Calculations on HfO2(001) (Pbca) deposited on CaTe(100) with r²SCAN+rVV10 yield a W_sep of 1.03 J/m2, a shortest nearest-neighbor distance across the interface of 2.26 Å and a dipole potential step across the interface of 0.820 eV. With r2SCAN, we obtain for Li2Zn3O4 in P-4m2 a G-modulus of 54 GPa and an E of 143 GPa. Calculations on Cmcm Pd3S(001) on Pm-3m BaZrO3(110) with r²SCAN+rVV10 (remark: this method failed a lab check: work of separation) yield a W_sep of 1.11 J/m2. With r²SCAN+rVV10, we obtain for Fm-3m LiF(100) on P4/nmm LaCuOS(001) a W_sep of 0.540 J/m2, a shortest nearest-neighbor distance across the interface of 2.22 Å and a dipole potential step across the interface of -1.06 eV.